Crystal  Symmetry  Theory  Result
Er2Te4O11  C2/c  r2SCAN  mean Bader basin volume (Er) 12.2 Å³; mean Bader basin volume (Te) 17.3 Å³; mean Bader basin volume (O) 13.5 Å³
Y2RhB10  Pbam  r2SCAN  field gradient Vzz (Y) 2.66 ×10²¹ V/m²; field gradient's asymmetry (Y) 0.17; field gradient Vzz (Rh) -1.08 ×10²¹ V/m²; field gradient's asymmetry (Rh) 0.75
Cu2NiTe3  P21/m  r2SCAN+rVV10  unscreened plasma energy of free electrons 3.65 eV; least unscreened plasma energy over polarisations 2.12 eV; lowest plasmon 16.89 eV; plasmonic quality −ε1/ε2 at 633 nm 0.75; sunlight absorbed by an opaque piece 43 %; daylight through a 10 nm film 52 %
BaMgF6  C2/m  r2SCAN  distance to the next valence band of its spin 0.02 eV; distance to the valence top of the other spin 0.03 eV
BaZnGa2Ge  Imm2  r2SCAN  permittivity at 633 nm (ε1) 5.1; permittivity at 633 nm (ε2) 24
Sc6Ir2In  Immm  r2SCAN  states at the Fermi level 0.99 per eV per atom
SrTa4O11  P6322  r2SCAN + spin-orbit coupling  valence spin splitting 8 meV; valence spin splitting coefficient α 0.13 eV Å; conduction spin splitting 80 meV
Sr2Mg3Zn2  C2/m  r2SCAN  elastic constant (C46) 0.2 GPa
γ-lithium iodate  -  r2SCAN  electron density of states mass 1.5 m_e; effective density of conduction states at 300 K 4.4e+19 per cm³; distance to the next conduction band 0.08 eV; hole mass 4.7 m_e; hole density of states mass 8.2 m_e; effective density of valence states at 300 K 5.9e+20 per cm³
Y2Ta3Si4  P21/c  r2SCAN  states at the Fermi level 0.42 per eV per atom
HfZrAs  P-62m  r2SCAN  resistivity times mean free path along worst axis 42.6 ×10⁻¹⁶ Ω m²
K3SrPu2O9  Cm  r2SCAN  net spin moment (with spin-orbit coupling) 0.90 μB per formula unit
K3Sm2HoTe6  C2/m  r2SCAN+rVV10  distance to the next valence band 0.00 eV
Sr3Ag4Sn7  C2/m  r2SCAN  formation energy -0.37 eV/atom
Pt3Rh2Se10  P-3m1  r2SCAN+rVV10  interband ε2 (3 eV) 17; interband ε2 (5 eV) 4.9
lithium magnesium orthosilicate  P21/c  r2SCAN  mean electron effective mass 0.52 m_e